{"formula": "TiC", "sg": "Fm-3m", "case": "Cl in an interstitial position (Cl_i), another low site, Cl takes a site of C and pushes that atom out, Cl next to 6 Ti and 5 C, host C displaced off the lattice sites, 0.05 Å from the nearest ideal C site", "xc": "r2SCAN+rVV10 on rescaled r2SCAN geometries", "remark": "not checked against measurements; the lowest interstitial has a host atom off its site, which may take a high barrier to reach", "E − E_ref (no ZPE, ref. = most stable site in r2SCAN, with Cl adjacent to 6 Ti + 4 C and host C moved off-lattice) [eV]": 0.04}
{"formula": "Nb2N", "sg": "P-31m", "case": "interstitial Cl, another low site, Cl takes a site of N and pushes that atom out, Cl next to 6 Nb, host N displaced off the lattice sites, 0.04 Å from the nearest ideal N site", "xc": "PBEsol on rescaled r2SCAN geometries", "remark": "not checked against measurements; the lowest interstitial has a host atom off its site, which may take a high barrier to reach", "E − E_ref (no ZPE, ref. = most stable site in r2SCAN, with Cl adjacent to 6 Nb + 1 N and host N moved off-lattice) [eV]": -0.06}
{"formula": "Pt", "sg": "Fm-3m", "case": "S in an interstitial position (S_i), another low site, S next to 6 Pt, 1.97 Å from the nearest ideal Pt site", "xc": "PBEsol on rescaled r2SCAN geometries", "remark": "not checked against measurements; run without spin, though r2SCAN would give the crystal moments; the small cell strains the interstitial, raising its energy", "energy above the r2SCAN ground-state configuration (S coordinated by 4 Pt, ZPE not included) [eV]": -0.03}